Computed values

At the r²SCAN+SOC level, the (100) surface of TaNb2Ru5 in Pbam (5.4 Å film) (remark: doubtful: it includes the strain energy of another functional's geometry) shows a surface energy γ of 2.94 J/m2.

At the EAM (force field) level, the (110) surface of TiTa2 in I4/mmm (11.6 Å film) shows a surface energy γ of 1.78 J/m2.